Calculated properties

UH12C8O6 [P-1]; r2SCAN+rVV10; C 2p electron count per atom (filled states): 2.8; centroid of the occupied C 2p PDOS (E_VBM = 0): -3.51 eV; O 2p electron count per atom (filled states): 4.5; centroid of the occupied O 2p PDOS (E_VBM = 0): -2.55 eV
monoclinic BaAgAsTe₃ [No. 11]; r2SCAN+rVV10; As 4p electron count per atom (filled states): 2.9; centroid of the occupied As 4p PDOS (E_VBM = 0): -4.35 eV; Te 5s electron count per atom (filled states): 1.9; centroid of the occupied Te 5s PDOS (E_VBM = 0): -10.94 eV; Te 5p electron count per atom (filled states): 4.7; centroid of the occupied Te 5p PDOS (E_VBM = 0): -2.45 eV
monoclinic C₁₂H₁₆Te₂ [No. 4]; r2SCAN+rVV10; Te 5p electron count per atom (filled states): 3.8; centroid of the occupied Te 5p PDOS (E_VBM = 0): -2.50 eV
Ba2Cu2Al [Immm]; r²SCAN; Ba 5p electron count per atom (filled states): 6.0; centroid of the occupied Ba 5p PDOS (EF = 0): -14.19 eV; Cu 3d electron count per atom (filled states): 9.8; centroid of the occupied Cu 3d PDOS (EF = 0): -3.01 eV; Al 3p electron count per atom (filled states): 3.2; centroid of the occupied Al 3p PDOS (EF = 0): -1.92 eV
tetragonal TiVCu [No. 129]; r²SCAN; Ti 3d electron count per atom (filled states): 3.0; centroid of the occupied Ti 3d PDOS (EF = 0): -1.69 eV; V 3d electron count per atom (filled states): 4.0; centroid of the occupied V 3d PDOS (EF = 0): -1.52 eV; Cu 3d electron count per atom (filled states): 9.7; centroid of the occupied Cu 3d PDOS (EF = 0): -3.50 eV
monoclinic Pd₂CuAg₆ [No. 12]; r²SCAN; Pd 4d electron count per atom (filled states): 9.5; centroid of the occupied Pd 4d PDOS (EF = 0): -2.15 eV; Cu 3d electron count per atom (filled states): 9.9; centroid of the occupied Cu 3d PDOS (EF = 0): -2.37 eV; Ag 4d electron count per atom (filled states): 9.9; centroid of the occupied Ag 4d PDOS (EF = 0): -4.73 eV
belovite-type NaSr₃Gd(PO₄)₃F; r²SCAN; Gd 5d electron count per atom (filled states): 1.1; centroid of the occupied Gd 5d PDOS (E_VBM = 0): -2.97 eV; Gd 4f electron count per atom (filled states): 7.1; centroid of the occupied Gd 4f PDOS (E_VBM = 0): -2.21 eV; P 3p electron count per atom (filled states): 1.0; centroid of the occupied P 3p PDOS (E_VBM = 0): -4.54 eV
Y3PdIn2Al3 [P-62m]; r²SCAN; In 5p electron count per atom (filled states): 2.4; centroid of the occupied In 5p PDOS (EF = 0): -2.36 eV; Al 3p electron count per atom (filled states): 2.3; centroid of the occupied Al 3p PDOS (EF = 0): -3.03 eV
cubic MoMnSb [No. 216]; r²SCAN; Sb 5p electron count per atom (filled states): 3.5; centroid of the occupied Sb 5p PDOS (EF = 0): -4.28 eV
orthorhombic PtZn₂ [No. 63]; r²SCAN; Pt 5d electron count per atom (filled states): 9.3; centroid of the occupied Pt 5d PDOS (EF = 0): -3.84 eV; Zn 3d electron count per atom (filled states): 10; centroid of the occupied Zn 3d PDOS (EF = 0): -7.86 eV
hexagonal BTe₃O₃F₁₅ [No. 176]; r2SCAN+rVV10; O 2p electron count per atom (filled states): 4.9; centroid of the occupied O 2p PDOS (E_VBM = 0): -1.94 eV; F 2p electron count per atom (filled states): 5.5; centroid of the occupied F 2p PDOS (E_VBM = 0): -2.19 eV
hexagonal La₅Ir₁₉P₁₂ [No. 189]; r²SCAN; La 5d electron count per atom (filled states): 2.4; centroid of the occupied La 5d PDOS (EF = 0): -3.93 eV; La 4f electron count per atom (filled states): 0.3; centroid of the occupied La 4f PDOS (EF = 0): -2.70 eV; Ir 5d electron count per atom (filled states): 7.8; centroid of the occupied Ir 5d PDOS (EF = 0): -3.95 eV
triclinic C₁₆H₁₂N₂O₂ [No. 2]; r2SCAN+rVV10; N 2p electron count per atom (filled states): 3.2; centroid of the occupied N 2p PDOS (E_VBM = 0): -6.30 eV
orthorhombic Fe₂Ni₃Al [No. 65]; r²SCAN; Fe 3d electron count per atom (filled states): 6.6; centroid of the occupied Fe 3d PDOS (EF = 0): -3.27 eV; Ni 3d electron count per atom (filled states): 8.8; centroid of the occupied Ni 3d PDOS (EF = 0): -2.52 eV; Al 3p electron count per atom (filled states): 2.6; centroid of the occupied Al 3p PDOS (EF = 0): -4.50 eV
rhombohedral TlIBr₂ [No. 166]; r2SCAN+rVV10; Tl 6s electron count per atom (filled states): 2.0; centroid of the occupied Tl 6s PDOS (E_VBM = 0): -3.76 eV; Tl 6p electron count per atom (filled states): 0.8; I 5p electron count per atom (filled states): 4.9; centroid of the occupied I 5p PDOS (E_VBM = 0): -1.25 eV; Br 4p electron count per atom (filled states): 5.3
triclinic CdH₁₀C₈O₁₂ [No. 2]; r2SCAN+rVV10; Cd 4d electron count per atom (filled states): 10; centroid of the occupied Cd 4d PDOS (E_VBM = 0): -6.83 eV; H 1s electron count per atom (filled states): 0.4; centroid of the occupied H 1s PDOS (E_VBM = 0): -8.25 eV; C 2p electron count per atom (filled states): 2.2; centroid of the occupied C 2p PDOS (E_VBM = 0): -6.13 eV
tetragonal BaZnSbF [No. 129]; r²SCAN; Ba 5p electron count per atom (filled states): 6.0; centroid of the occupied Ba 5p PDOS (EF = 0): -13.61 eV; Zn 3d electron count per atom (filled states): 10; centroid of the occupied Zn 3d PDOS (EF = 0): -7.45 eV; Sb 5s electron count per atom (filled states): 1.8; centroid of the occupied Sb 5s PDOS (EF = 0): -9.18 eV
orthorhombic TaNiRuPt [No. 47]; r²SCAN; Pt 5d electron count per atom (filled states): 8.8; centroid of the occupied Pt 5d PDOS (EF = 0): -4.39 eV
tetragonal Hf₂Al₃ [No. 83]; r²SCAN; Hf 5d electron count per atom (filled states): 3.3; centroid of the occupied Hf 5d PDOS (EF = 0): -2.06 eV; Al 3p electron count per atom (filled states): 2.2; centroid of the occupied Al 3p PDOS (EF = 0): -3.23 eV
Ce2SeF4 [R-3m]; r2SCAN+U; Ce 5d electron count per atom (filled states): 1.1; centroid of the occupied Ce 5d PDOS (E_VBM = 0): -4.86 eV; Ce 4f electron count per atom (filled states): 1.2; centroid of the occupied Ce 4f PDOS (E_VBM = 0): -0.16 eV; Se 4p electron count per atom (filled states): 4.7; centroid of the occupied Se 4p PDOS (E_VBM = 0): -1.61 eV
tetragonal MnIrPtGa [No. 119]; r²SCAN; Mn 3d electron count per atom (filled states): 5.5; centroid of the occupied Mn 3d PDOS (EF = 0): -3.28 eV; Ir 5d electron count per atom (filled states): 8.2; centroid of the occupied Ir 5d PDOS (EF = 0): -3.02 eV; Pt 5d electron count per atom (filled states): 9.0; centroid of the occupied Pt 5d PDOS (EF = 0): -4.09 eV
tetragonal IrCuGe₄ [No. 140]; r²SCAN; Ir 5d electron count per atom (filled states): 8.0; centroid of the occupied Ir 5d PDOS (EF = 0): -4.09 eV; Cu 3d electron count per atom (filled states): 9.7; centroid of the occupied Cu 3d PDOS (EF = 0): -3.43 eV; Ge 4s electron count per atom (filled states): 1.5; centroid of the occupied Ge 4s PDOS (EF = 0): -8.92 eV
Sc5BiSb4 [Immm]; r2SCAN+rVV10; Sc 3d electron count per atom (filled states): 1.8; centroid of the occupied Sc 3d PDOS (EF = 0): -2.19 eV; Bi 6s electron count per atom (filled states): 1.7; centroid of the occupied Bi 6s PDOS (EF = 0): -11.05 eV; Bi 6p electron count per atom (filled states): 4.0; centroid of the occupied Bi 6p PDOS (EF = 0): -2.42 eV
C15 ThMg₂; r²SCAN; Th 6d electron count per atom (filled states): 3.8; centroid of the occupied Th 6d PDOS (EF = 0): -1.30 eV; Th 5f electron count per atom (filled states): 0.3; centroid of the occupied Th 5f PDOS (EF = 0): -0.72 eV